Calculated properties

| Crystal | Space group | System | Theory | Electronic DOS in a window of about ±0.2 eV centered on the Fermi energy [states/eV per atom] |
|---|---|---|---|---|
| PdSn | - | (100) film, about 9 Å thick, with Bi for the outermost Sn | PBE | 0.544 |
| rhombohedral HfTiCN(11-20) surface | No. 160 | 9.4 Å film | vdW-DF-cx | 0.388 |